With LC-ωPBE, we obtain for a Sb atom occupying a Cd lattice site (site 3 of 3) in orthorhombic Cd4STe3 (Pmn21, no. 31) (1 in 16) (remark: doubtful) a calculated widest gap near the Fermi level of 5.542 eV.
With DFT (r2SCAN), we obtain for tetragonal SrPd4Si4 (I4/m, no. 87) a lattice constant a of 8.347 Å, a lattice constant c of 4.599 Å, a density of 6.485 g/cm³, a mean distance to the nearest neighbour of 2.515 Å and a shortest distance between two atoms of 2.429 Å.
With DFT (PBEsol), we obtain for the neutral H interstitial in monoclinic Zr2Cu2Ga3 (P21/m, no. 11) (28-atom cell) (remark: doubtful: the average over energy may be far from the value at the Fermi level itself, and can even change the other way) a density of states within about 0.4 eV of the Fermi level of 0.324 states/eV per atom.
Calculations on monoclinic NbWSe4 (Pm, no. 6) with r²SCAN+D3(BJ) yield a lattice constant a of 5.859 Å, a lattice constant b of 3.384 Å, a lattice constant c of 6.676 Å, a density of 7.782 g/cm³, a mean distance to the nearest neighbour of 2.541 Å and a mean distance from W to its 6 nearest neighbours of 2.542 Å.
With DFT (r2SCAN), we obtain for trigonal Ta7BiGa4C4 (P-3m1, no. 164) (far pair) (remark: doubtful) an interaction energy of the pair (negative for attraction) of -0.264 eV.
Calculations on a Mg atom occupying a Sc lattice site in tetragonal ScRhAu2 (P4/mmm, no. 123) (1 in 8) with DFT (r2SCAN) yield a lattice constant a of 3.938 Å, a lattice constant c of 4.245 Å, a mean distance from the doped site to its 12 nearest neighbours of 2.856 Å and a change in volume per atom of -0.508 %.
With DFT (r2SCAN), we obtain for a Nb atom occupying a Pb lattice site in rock-salt lead telluride (1 in 16) (remark: doubtful) a substitution energy of 1.70 eV.
Calculations on a B atom occupying a C lattice site (site 2 of 2) in rhombohedral Ti5C4N (R-3m, no. 166) (1 in 16) with DFT (r2SCAN) yield a lattice constant a of 3.054 Å, a lattice constant c of 37.36 Å, a mean distance from the doped site to its 6 nearest neighbours of 2.189 Å and a change in volume per atom of 0.587 %.
With r²SCAN+SOC, we obtain for a Li atom occupying a Hg lattice site (site 2 of 2) in tetragonal Hg2GeSe4 (I-4, no. 82) (1 in 10) (remark: doubtful: it includes the strain energy of another functional's geometry) a substitution energy of -0.88 eV.
Calculations on a neutral vacancy on the La sublattice in hexagonal lanthanum yttrium oxide (LaYO3) (P-6m2, no. 187) (30-atom cell) with optB88-vdW yield a calculated widest gap near the Fermi level of 2.430 eV and a calculated gap between filled and empty levels of 0.000 eV.
Calculations on an orthorhombic Ag5Se2S(100) slab (Imm2, no. 44) (8.8 Å film) with hybrid DFT (HSE06) yield a calculated band gap of 0.00 eV.
With DFT (r2SCAN), we obtain for a Sn atom occupying a Sb lattice site (site 1 of 2) in triclinic In2AsSb (P1, no. 1) (1 in 8) a substitution energy of 1.06 eV.
With BEEF-vdW, we obtain for an epsilon-ditungsten carbide(11-20) slab (7.8 Å film) (remark: doubtful: it includes the strain energy of another functional's geometry) a surface energy of 3.39 J/m².
Calculations on a (010)-cut slab of Au5Cu (about 8 Å thick ({11-20} on the underlying hexagonal axes), with Ag for the outermost Au) with vdW-DF-cx yield a work function of 4.16 eV.
With WC, we obtain for Ce substituting for Ba in cubic perovskite BaMoO3 (Pm-3m) (25% Ce) (remark: doubtful: the run may have ended in a false, metastable or unconverged electronic or spin state) a density of states within about 0.4 eV of the Fermi level of 1.012 states/eV per atom, a net spin moment of the cell of 0.000 μB and a largest spin moment on one atom of 0.000 μB.
With PBEsol+DMFT, we obtain for a Cr atom occupying a Mg lattice site in rock-salt magnesium selenide (1 in 16) a largest lasting moment of a d shell in the paramagnet of 3.965 μB and a largest instantaneous moment of a d shell of 4.032 μB.